First-principles data

[DFT-PBEsol] hexagonal Zr3Ta2N4 (10-17) (space group P63/mmc): surface energy σ = 2.49 J/m^2
[DFT-PBEsol] orthorhombic Ca3CuNi2N3 (310) (space group Cccm): surface energy σ = 1.60 J/m^2